Computed values

crystal & case & method & remark & result \\
\hline
bare Ru(0001) & reaction [C2H5S]* + HfCl4 → Cl* + [C2H5S]HfCl3 at a full inhibitor layer of diethyl disulfide (bound by Et2S2 → 2 C2H5S*; 2.5 per nm²), 1.57 nm² cell, gas at 10 Pa & transition-state theory on rev-vdW-DF2//r²SCAN+rVV10 & not checked against measurements; no saddle was found; the products lie above the transition state; with estimated vibrations & log10(r$_{net}$ / s⁻¹) per site at 150 °C, competing reactions neglected -8.2; log10(r$_{net}$ / s⁻¹) per site at 250 °C, competing reactions neglected -5.5; log10(r$_{net}$ / s⁻¹) per site at 350 °C, competing reactions neglected -3.7 \\
non-crystalline SiO$_{2}$ with 4.1 surface OH groups per square nanometer & reaction O-[C3H9Si]* + HfCp(NMe2)3 → O-Hf(C5H5)(NMe2)2* + [C3H9Si]NMe2 (HfCp(NMe2)3 = (cyclopentadienyl)tris(dimethylamido)hafnium) at a full inhibitor layer of (dimethylamino)trimethylsilane (bound by SiMe3(NMe2) + H* → SiC3H9* + C2H7N; 2.8 per nm²), less one molecule per cell,, 1.45 nm² supercell, gas pressure 10 Pa & transition-state theory on optB88-vdW//r²SCAN+rVV10 & not checked against measurements; one patch of a glass that a learned potential made; the slab has a lower form; with estimated vibrations & log10(r$_{net}$ / s⁻¹) per site at 150 °C, competing reactions neglected -24.6; log10(r$_{net}$ / s⁻¹) per site at 250 °C, competing reactions neglected -20.6; log10(r$_{net}$ / s⁻¹) per site at 350 °C, competing reactions neglected -17.9 \\
non-crystalline Si$_{3}$N$_{4}$ with 4.3 surface NH$_{2}$ and 4.3 surface NH per square nanometer & reaction NH2* + imidazole → N2C3H3* + NH3, 1.16 nm² supercell, gas pressure 10 Pa & transition-state theory on optB88-vdW//r²SCAN+rVV10 & r2SCAN+rVV10 missed its lab check on sticking probabilities; its edge-sharing tetrahedra may be unusually reactive; one patch of a glass that a learned potential made; other bonds change too; the slab has a lower form; with estimated vibrations & log10(r$_{net}$ / s⁻¹) per site at 150 °C, competing reactions neglected -9.3; log10(r$_{net}$ / s⁻¹) per site at 250 °C, competing reactions neglected -7.7; log10(r$_{net}$ / s⁻¹) per site at 350 °C, competing reactions neglected -6.5; log10(r$_{net}$ / s⁻¹) per site at 450 °C, competing reactions neglected -5.7 \\
amorphous HfO2 with 6.7 OH per nm² & reaction O-H* + Hf(MeCp)2Me(OMe) → O-Hf(MeCp)2Me* + MeOH (Hf(MeCp)2Me(OMe) = methoxo(methyl)bis(methylcyclopentadienyl)hafnium) at a full inhibitor layer of bis(dimethylamino)dimethylsilane (bound by SiMe2(NMe2)2 + H* → SiC4H12N* + C2H7N; 1.7 per nm²), 1.19 nm² cell, gas at 10 Pa & transition-state theory on optB88-vdW//r²SCAN+rVV10 & not checked against measurements; a product has no bond to the surface, and might desorb; a surface atom is drawn up, over an unknown barrier; from a constrained structure, not a true saddle; one patch of a glass that a learned potential made; with estimated vibrations & log10(r$_{net}$ / s⁻¹) per site at 150 °C, competing reactions neglected -15.7; log10(r$_{net}$ / s⁻¹) per site at 250 °C, competing reactions neglected -13.5; log10(r$_{net}$ / s⁻¹) per site at 350 °C, competing reactions neglected -12.0 \\
bare W(110) & reaction Ru(EtCp)2 → C14H17Ru* + H* (by C-H scission; Ru(EtCp)2 = bis(ethylcyclopentadienyl)ruthenium) at a full inhibitor layer of aniline (bound by aniline → C6H6N* + ½ H2; 2.0 per nm²), less one molecule per cell,, 1.48 nm² cell, gas at 10 Pa & transition-state theory on rev-vdW-DF2//r²SCAN+rVV10 & not checked against measurements; with estimated vibrations & log10(r$_{net}$ / s⁻¹) per site at 150 °C, competing reactions neglected 4.2; log10(r$_{net}$ / s⁻¹) per site at 250 °C, competing reactions neglected 4.1; log10(r$_{net}$ / s⁻¹) per site at 350 °C, competing reactions neglected 4.1 \\
amorphous Al2O3 with 7.2 OH per nm² & reaction C3H7Cl2Si* + H* → C3H8 + Cl2Si* at a full inhibitor layer of trichloro(propyl)silane (bound by Si(nPr)Cl3 + H* → SiC3H7Cl2* + HCl; 2.7 per nm²), 1.11 nm² cell & transition-state theory on r²SCAN+rVV10 & this method missed its lab check on layers' densities and losses; a lower path may exist; one patch of a glass that a learned potential made; the loss may only thin the layer; the saddle may be that of another motion; the slab has a lower form; with estimated vibrations & log10(r$_{net}$ / s⁻¹) per site at 150 °C, competing reactions neglected -14.9; log10(r$_{net}$ / s⁻¹) per site at 250 °C, competing reactions neglected -9.7; log10(r$_{net}$ / s⁻¹) per site at 350 °C, competing reactions neglected -6.1; log10(r$_{net}$ / s⁻¹) per site at 450 °C, competing reactions neglected -3.5 \\
bare TiN(100) & reaction MoO2Cl2 → MoO2Cl* + Cl* at a full inhibitor layer of benzotriazole (bound by benzotriazole → C6H4N3* + ½ H2; 5.0 per nm²), 1.78 nm² cell, gas at 10 Pa & transition-state theory on rev-vdW-DF2//r²SCAN+rVV10 & not checked against measurements; its electronic state is in doubt; the product can fall back, so it assumes a further step that takes 1 s; with estimated vibrations & log10(r$_{net}$ / s⁻¹) per site at 250 °C, competing reactions neglected -27.8; log10(r$_{net}$ / s⁻¹) per site at 400 °C, competing reactions neglected -22.2; log10(r$_{net}$ / s⁻¹) per site at 550 °C, competing reactions neglected -20.2 \\